Computed values

r2SCAN+rVV10 predicts that the reaction Hf(NMe2)4 → Hf(NMe2)3* + NMe2* (dissociative adsorption) on adsorbate-free rutile SnO<sub>2</sub>(110) (1.29 nm² surface cell) (remark: charge probably enters the slab's conduction band, so it's sensitive to the k-mesh and method; its electronic state is in doubt; sensitive to the slab's thickness; the saddle covers only a later part of the step) has a zero-point correction to E<sub>TS</sub>, with the separated reactants as the zero of energy of -0.04 eV.
r2SCAN+rVV10 predicts that the etch step (*Ge)2(*GeH)Ge(OH) + HCl(g) → (*Ge)(*GeH)GeCl(OH) + *GeH (HCl breaking the Ge-Ge back bond) on Ge(100)-(2×1), with one OH and one H on each dimer, and every OH on the same side of the row (at the Ge that starts bonded to O at 1.80, Ge at 2.44, Ge at 2.45 and Ge at 2.52 Å, whose 2.45 Å bond breaks, 1.28 nm² cell) (remark: the saddle covers only a later part of the step) has a ZPE correction to E<sub>TS</sub> (referenced to the separated reactants) of -0.03 eV.